First-principles data

PBEsol run on LaIrGe in I4₁md, no. 109 finished: volume = 22 Å³ per atom